Relaxed structures from a DFT study of Ge on In's site at the perfect screw dislocation in InP (F-43m)

They can include metastable forms and reference structures, such as a clean host or a free molecule. Learned potentials proposed many of the starting structures, and made any amorphous part.

The defect in the dipole's cell (GeIn287P288, charge -1), relaxed in r2SCAN:
576
Lattice="22.1075 -20.4519 2.0873 21.4886 20.4519 -2.0897 0 0 16.707" pbc="T T T"
In 31.323 10.634 -1.012
P 14.4 9.727 -0.819
P 28.9 9.832 -0.791
In 14.393 7.173 -0.718
P 19.253 6.373 -0.552
P 26.496 6.424 -0.6
P 21.651 9.804 -0.573
In 16.807 10.593 -0.646
In 24.059 10.678 -0.611
P 16.809 13.147 -0.615
In 26.462 14.111 -0.634
In 21.659 7.248 -0.527
P 24.053 13.236 -0.538
In 19.209 14.025 -0.512
P 19.191 16.578 -0.348
In 21.584 17.466 -0.32
In 42.355 0.417 0.028
P 21.488 20.012 -0.019
In 35.053 0.32 0.056
In 6.018 0.501 0.109
P 26.8 -3.754 0.388
In 14.7 -3.078 0.408
Ge 31.258 0.605 0.444
P 5.916 3.04 0.416
In 29.231 -2.881 0.482
In 37.422 3.761 0.487
P 12.349 -4.05 0.738
P 35.038 2.86 0.734
In 8.325 3.855 0.674
P 31.643 -7.191 0.824
In 12.286 -6.57 0.823
P 8.33 6.421 0.773
In 32.558 7.215 0.936
P 10.753 9.785 0.996
P 32.552 9.783 1.04
In 10.748 7.221 1.117
P 9.839 -7.256 1.191
In 34.042 -6.327 1.199
P 34.006 -3.746 1.239
In 13.177 10.597 1.229
P 30.112 6.504 1.269
In 27.694 10.702 1.324
P 13.231 2.888 1.37
In 30.102 3.976 1.389
P 15.62 6.332 1.404
P 27.697 13.266 1.417
P 11.15 -0.615 1.519
In 18.028 7.2 1.521
In 25.282 7.282 1.489
P 18.024 9.756 1.456
P 25.28 9.841 1.466
In 20.43 10.631 1.518
In 15.589 13.993 1.463
P 4.945 -3.781 1.647
In 36.437 -3.041 1.637
In 7.342 -2.876 1.567
In 15.63 3.776 1.571
P 22.874 6.406 1.568
P 20.424 13.187 1.573
In 22.827 14.065 1.57
P 20.493 2.965 1.725
P 27.724 3.031 1.653
In 22.893 3.85 1.717
P 22.796 16.618 1.748
P 25.354 -0.412 2.037
In 13.46 0.381 1.996
In 20.594 0.42 2.038
In 27.724 0.469 1.951
P 18.201 -0.469 2.098
P 36.346 -0.503 2.09
In 38.744 0.39 2.128
In 2.377 0.458 2.088
P 7.236 -0.354 2.174
P 20.803 -17.485 2.415
In 23.201 -16.598 2.417
P 23.114 -3.831 2.373
In 18.286 -3.018 2.373
In 25.519 -2.948 2.421
P 15.887 -3.897 2.521
P 38.668 2.93 2.534
In 4.716 3.88 2.522
P 23.183 -14.041 2.566
In 18.332 -13.256 2.615
In 25.59 -13.169 2.64
In 20.741 -9.821 2.611
P 20.736 -7.262 2.551
In 23.145 -6.385 2.553
P 15.925 -14.126 2.734
P 18.333 -10.695 2.672
P 25.595 -10.607 2.663
P 28.014 -7.165 2.702
In 15.896 -6.453 2.664
P 30.48 -3.738 2.68
In 11.039 -3.021 2.698
In 28.003 -9.725 2.798
P 9.552 3.124 2.834
In 13.486 -9.865 2.893
P 13.491 -7.307 2.925
In 30.439 -6.315 2.874
In 33.814 3.814 2.877
P 33.786 6.375 2.989
In 9.484 0.589 3.088
In 31.334 10.67 3.165
P 35.291 -7.302 3.266
In 8.629 -6.332 3.322
In 31.185 0.711 3.254
P 11.985 6.345 3.257
In 32.881 -3.008 3.429
In 11.989 3.775 3.383
In 28.895 7.316 3.391
P 14.391 9.748 3.358
P 28.905 9.871 3.398
P 8.665 -3.756 3.52
P 31.362 3.219 3.455
In 14.399 7.19 3.46
In 16.804 10.598 3.532
In 26.461 14.1 3.538
P 19.244 6.355 3.629
P 26.49 6.448 3.578
P 21.648 9.794 3.607
In 24.057 10.669 3.568
P 16.802 13.153 3.563
P 24.052 13.227 3.639
P 37.697 -3.908 3.694
P 16.853 2.919 3.711
In 26.497 3.893 3.716
In 21.652 7.236 3.652
In 19.206 14.028 3.668
In 40.087 -3.022 3.842
In 3.706 -2.947 3.783
P 24.102 3.009 3.824
In 19.263 3.799 3.789
P 19.183 16.582 3.836
In 21.578 17.47 3.865
P 21.802 -0.443 4.137
P 28.987 -0.354 4.057
In 16.898 0.381 4.125
In 24.176 0.462 4.108
P 14.458 -0.488 4.243
P 40.022 -0.475 4.153
P 3.533 -0.413 4.167
In 42.403 0.417 4.187
In 5.905 0.457 4.25
P 21.476 20.015 4.185
In 35.283 0.394 4.266
In 21.899 -2.989 4.441
P 24.423 -17.448 4.486
In 19.581 -16.645 4.533
P 19.5 -3.873 4.47
In 19.525 -6.426 4.637
P 26.748 -3.776 4.56
In 14.637 -3.034 4.583
In 29.156 -2.883 4.64
P 32.95 -0.601 4.616
P 5.941 3.02 4.595
P 19.558 -14.086 4.688
P 26.802 -14.017 4.734
In 21.964 -13.208 4.662
P 21.96 -10.649 4.702
In 24.371 -9.774 4.738
P 17.121 -7.299 4.738
P 24.366 -7.215 4.662
In 37.437 3.778 4.673
In 17.125 -9.855 4.776
In 26.777 -6.335 4.758
In 14.719 -13.272 4.857
In 29.211 -13.163 4.916
P 14.719 -10.718 4.941
P 29.212 -10.608 4.903
P 12.197 -3.777 4.888
P 35.037 2.901 4.887
In 8.324 3.964 4.896
P 31.642 -7.245 5.008
In 12.234 -6.372 4.992
P 8.315 6.496 4.965
In 31.635 -9.802 5.132
In 32.543 7.232 5.119
P 10.754 9.785 5.178
P 32.548 9.796 5.217
In 10.755 7.227 5.293
P 9.836 -7.213 5.372
In 34.091 -6.553 5.366
P 34.155 -4.033 5.409
In 13.181 10.577 5.437
P 30.11 6.478 5.457
In 27.681 10.71 5.511
P 13.214 2.828 5.584
In 30.093 3.927 5.579
P 15.609 6.316 5.584
P 18.02 9.751 5.633
P 25.274 9.837 5.648
P 27.68 13.264 5.603
In 7.366 -2.921 5.721
P 22.87 6.406 5.749
In 18.021 7.192 5.7
In 25.276 7.279 5.675
In 20.429 10.629 5.696
In 15.59 13.985 5.652
In 22.832 14.067 5.747
P 4.953 -3.798 5.82
In 36.505 -3.08 5.801
P 27.7 3.05 5.81
In 15.616 3.75 5.763
P 20.425 13.187 5.751
P 20.494 2.964 5.903
In 22.893 3.852 5.901
P 22.807 16.623 5.924
In 9.459 0.553 6.042
In 27.756 0.504 6.105
P 18.195 -0.481 6.197
P 36.551 -0.547 6.228
P 25.37 -0.397 6.217
In 20.578 0.416 6.183
P 7.119 -0.413 6.304
In 38.885 0.388 6.298
In 2.375 0.454 6.308
In 13.359 0.346 6.432
In 18.272 -3.025 6.534
P 20.811 -17.488 6.593
In 23.206 -16.605 6.592
P 23.109 -3.829 6.559
In 25.51 -2.935 6.606
P 23.184 -14.049 6.742
P 20.734 -7.26 6.736
In 23.142 -6.384 6.736
P 15.875 -3.908 6.654
P 38.684 2.919 6.705
In 4.712 3.876 6.676
In 18.339 -13.249 6.797
In 25.59 -13.175 6.819
P 25.584 -10.619 6.839
In 20.743 -9.818 6.794
In 15.894 -6.462 6.825
P 30.404 -3.804 6.809
P 15.932 -14.112 6.922
P 18.335 -10.689 6.858
P 27.99 -7.206 6.872
P 32.908 -0.591 6.887
In 13.484 -9.86 7.034
In 27.998 -9.762 6.972
P 13.48 -7.302 7.024
In 30.41 -6.362 7.041
P 9.541 2.99 6.966
In 11.046 -3.127 7.131
In 33.734 3.782 7.06
P 33.766 6.353 7.157
In 32.836 -3.117 7.353
P 11.969 6.343 7.434
In 31.324 10.65 7.351
P 35.295 -7.33 7.505
In 8.61 -6.35 7.517
In 11.94 3.778 7.537
P 11.153 -0.611 7.611
P 31.317 3.044 7.596
In 14.391 7.173 7.643
In 28.887 7.318 7.562
P 14.394 9.728 7.552
P 28.895 9.866 7.576
P 8.617 -3.791 7.735
In 16.803 10.593 7.712
P 16.801 13.147 7.749
In 26.465 14.107 7.728
P 19.256 6.372 7.808
P 26.489 6.437 7.758
In 21.663 7.245 7.835
P 21.653 9.803 7.787
In 24.062 10.677 7.75
P 24.055 13.235 7.822
In 19.204 14.024 7.846
P 37.691 -3.918 7.902
P 16.889 2.932 7.896
In 26.507 3.879 7.913
In 40.078 -3.028 8.032
In 3.719 -2.938 7.956
P 24.104 3.004 8.005
In 19.286 3.82 7.97
P 19.181 16.576 8.019
In 21.576 17.462 8.04
P 28.862 -0.434 8.218
In 35.109 0.322 8.183
P 21.759 -0.438 8.316
In 17.11 0.404 8.305
In 24.15 0.454 8.277
P 14.776 -0.532 8.399
P 39.995 -0.488 8.392
P 3.619 -0.399 8.356
In 42.37 0.413 8.395
In 31.191 0.585 8.4
P 21.477 20.007 8.357
In 6.018 0.498 8.469
P 19.477 -3.867 8.646
In 21.88 -2.985 8.618
P 24.418 -17.448 8.67
In 19.588 -16.641 8.712
P 26.731 -3.808 8.729
In 21.966 -13.213 8.838
P 24.356 -7.23 8.84
In 19.51 -6.423 8.816
In 14.705 -3.074 8.765
In 29.145 -2.939 8.821
P 5.917 3.038 8.774
In 37.392 3.732 8.828
P 19.562 -14.087 8.866
P 26.803 -14.019 8.915
P 21.959 -10.657 8.88
In 24.367 -9.785 8.918
P 17.101 -7.292 8.918
In 26.767 -6.359 8.932
In 14.696 -13.262 9.035
In 17.107 -9.853 8.956
P 34.99 2.818 9.016
In 8.325 3.854 9.03
In 29.206 -13.148 9.127
P 14.691 -10.695 9.117
P 29.211 -10.597 9.094
P 12.353 -4.044 9.094
P 8.329 6.42 9.131
P 31.63 -7.236 9.181
In 12.29 -6.563 9.18
In 31.64 -9.794 9.314
In 32.557 7.223 9.301
P 10.749 9.785 9.359
P 32.554 9.788 9.399
P 9.842 -7.242 9.548
In 34.043 -6.422 9.528
P 34.05 -3.862 9.514
In 10.747 7.222 9.475
P 30.115 6.499 9.624
In 13.167 10.617 9.597
P 13.231 2.891 9.727
In 30.13 3.964 9.707
In 27.698 10.696 9.705
P 15.617 6.338 9.765
P 18.021 9.76 9.815
P 25.283 9.84 9.828
P 27.7 13.262 9.783
In 15.568 14.016 9.815
In 7.344 -2.877 9.925
P 11.152 -0.613 9.874
In 15.629 3.78 9.93
P 22.881 6.403 9.931
In 18.027 7.203 9.878
In 25.289 7.281 9.857
In 20.428 10.633 9.874
P 20.419 13.189 9.931
In 22.823 14.064 9.927
P 4.947 -3.786 10.007
In 36.443 -3.028 9.963
P 27.744 3.014 9.977
P 20.503 2.963 10.089
In 22.906 3.845 10.088
P 22.792 16.616 10.106
In 27.704 0.444 10.302
P 36.242 -0.503 10.355
P 25.327 -0.421 10.396
In 13.462 0.383 10.354
In 20.609 0.419 10.418
P 18.212 -0.467 10.464
P 7.238 -0.355 10.532
In 38.662 0.366 10.456
In 2.367 0.454 10.452
P 23.102 -3.84 10.729
In 18.29 -3.018 10.735
P 20.802 -17.49 10.778
In 23.2 -16.603 10.777
In 25.508 -2.956 10.78
P 23.177 -14.048 10.924
P 20.728 -7.271 10.907
In 23.135 -6.392 10.91
P 15.89 -3.895 10.879
P 38.628 2.908 10.884
In 4.714 3.88 10.879
In 18.322 -13.27 10.971
In 25.584 -13.179 10.997
P 18.326 -10.707 11.027
P 25.584 -10.62 11.018
In 20.734 -9.83 10.968
In 15.898 -6.452 11.022
P 30.447 -3.788 10.967
P 15.912 -14.148 11.081
P 27.994 -7.193 11.051
In 11.04 -3.02 11.054
In 27.992 -9.744 11.154
In 30.414 -6.334 11.219
In 31.363 0.539 11.243
P 9.553 3.127 11.19
In 33.778 3.749 11.23
In 13.489 -9.862 11.253
P 13.494 -7.306 11.282
P 33.782 6.325 11.33
In 9.486 0.591 11.443
In 31.335 10.654 11.529
In 32.873 -2.974 11.58
P 11.984 6.352 11.615
P 35.266 -7.28 11.652
In 8.631 -6.333 11.684
P 31.354 3.06 11.736
In 11.988 3.781 11.738
P 14.382 9.768 11.724
In 14.394 7.207 11.818
In 28.925 7.26 11.777
P 28.915 9.828 11.768
P 8.667 -3.757 11.877
P 26.505 6.431 11.937
In 16.797 10.614 11.885
In 24.056 10.668 11.926
P 16.788 13.169 11.915
In 26.459 14.099 11.896
P 19.245 6.355 11.982
In 21.652 7.237 12.006
P 21.647 9.794 11.96
P 24.052 13.225 11.994
In 19.194 14.038 12.02
P 37.654 -3.885 12.058
In 3.702 -2.949 12.139
P 16.855 2.917 12.065
In 19.265 3.798 12.146
In 26.541 3.873 12.057
In 40.05 -3.016 12.198
P 24.136 2.999 12.187
P 19.163 16.592 12.189
In 21.561 17.472 12.216
P 29.085 -0.337 12.329
P 39.942 -0.47 12.508
P 3.533 -0.415 12.525
P 21.842 -0.44 12.515
In 16.898 0.38 12.483
In 42.339 0.412 12.543
In 24.235 0.452 12.504
P 21.455 20.019 12.526
P 14.459 -0.49 12.599
In 35.066 0.258 12.604
In 5.905 0.458 12.606
P 32.8 -0.783 12.743
P 24.421 -17.451 12.845
P 19.509 -3.875 12.83
In 21.91 -2.988 12.804
In 19.546 -16.66 12.886
P 26.775 -3.773 12.899
In 14.637 -3.036 12.94
In 29.193 -2.85 12.94
P 19.543 -14.099 13.045
In 21.951 -13.216 13.018
P 24.367 -7.216 13.016
In 19.526 -6.43 12.995
P 5.943 3.021 12.95
In 37.376 3.732 13.031
P 26.803 -14.016 13.091
P 21.955 -10.655 13.059
In 17.119 -9.866 13.131
In 24.366 -9.775 13.093
P 17.121 -7.308 13.094
In 26.779 -6.328 13.105
In 14.707 -13.297 13.21
P 12.197 -3.783 13.244
P 34.988 2.814 13.235
In 29.211 -13.157 13.273
P 14.715 -10.739 13.294
P 29.213 -10.602 13.26
In 12.233 -6.379 13.35
In 8.325 3.97 13.251
P 8.317 6.503 13.32
P 31.641 -7.22 13.36
In 31.633 -9.775 13.489
In 32.55 7.176 13.475
P 10.753 9.805 13.533
In 10.755 7.244 13.648
P 32.548 9.75 13.571
P 9.836 -7.225 13.731
In 34.072 -6.445 13.748
P 34.069 -3.927 13.758
P 30.147 6.333 13.825
In 13.171 10.622 13.798
P 13.213 2.827 13.936
In 30.171 3.732 13.939
P 15.609 6.316 13.932
In 27.685 10.697 13.862
In 18.018 7.196 14.048
In 25.281 7.268 14.026
P 18.019 9.756 13.98
P 25.276 9.828 14
In 20.426 10.634 14.045
P 27.68 13.253 13.956
In 15.58 14.006 14.009
In 7.365 -2.921 14.075
In 15.613 3.751 14.112
P 22.873 6.403 14.1
P 20.423 13.192 14.096
In 22.829 14.071 14.097
P 4.954 -3.799 14.174
In 36.433 -3.05 14.17
P 27.732 3.028 14.171
In 22.906 3.849 14.247
P 20.503 2.963 14.255
P 22.805 16.627 14.268
In 27.941 0.492 14.437
In 9.459 0.554 14.394
In 20.587 0.414 14.54
P 18.202 -0.484 14.551
P 36.399 -0.524 14.638
P 25.509 -0.387 14.601
P 7.121 -0.414 14.657
In 38.757 0.362 14.659
In 2.359 0.457 14.654
In 13.353 0.345 14.784
P 20.789 -17.492 14.943
In 23.19 -16.608 14.944
P 23.143 -3.82 14.917
In 18.273 -3.029 14.889
P 15.876 -3.916 15.009
In 25.555 -2.931 14.953
In 4.71 3.882 15.026
P 23.182 -14.049 15.095
In 20.738 -9.821 15.149
P 20.742 -7.26 15.092
In 23.153 -6.378 15.091
P 30.428 -3.736 15.148
P 38.66 2.91 15.06
In 18.317 -13.266 15.154
In 25.588 -13.168 15.172
P 18.329 -10.702 15.213
P 25.591 -10.609 15.192
P 28.009 -7.177 15.222
In 15.89 -6.472 15.179
P 15.911 -14.148 15.277
In 28.004 -9.737 15.324
P 9.542 2.99 15.318
In 13.478 -9.882 15.388
P 13.478 -7.32 15.378
In 30.426 -6.296 15.385
In 33.735 3.66 15.445
In 11.043 -3.13 15.484
P 33.745 6.265 15.52
In 32.818 -2.862 15.722
P 32.832 -0.309 15.748
P 11.97 6.345 15.783
P 35.275 -7.278 15.877
In 8.608 -6.356 15.87
In 11.94 3.78 15.888
In 28.905 7.275 15.885
P 11.149 -0.613 15.963
P 8.615 -3.796 16.088
P 31.31 2.843 16.124
P 16.886 2.93 16.242
P 37.666 -3.899 16.257
In 3.717 -2.933 16.304
In 19.282 3.822 16.313
In 26.519 3.867 16.262
In 40.057 -3.021 16.39
P 24.113 3.001 16.354
In 17.101 0.402 16.649
In 24.19 0.451 16.612
P 14.77 -0.537 16.747
P 39.974 -0.477 16.726
P 3.618 -0.394 16.697
P 21.789 -0.435 16.663
P 29.114 -0.319 16.659
P 24.414 -17.445 17.018
P 19.486 -3.868 16.998
In 21.892 -2.983 16.966
In 19.564 -16.648 17.062
P 19.559 -14.089 17.218
In 21.964 -13.209 17.189
P 21.969 -10.649 17.233
P 24.386 -7.205 17.195
In 19.509 -6.426 17.168
P 26.807 -14.011 17.265
In 17.096 -9.867 17.308
In 24.378 -9.766 17.269
P 17.1 -7.302 17.271
In 26.8 -6.318 17.282
In 14.67 -13.303 17.391
P 29.22 -10.578 17.446
In 29.209 -13.133 17.479
P 14.68 -10.726 17.47
In 31.646 -9.758 17.666
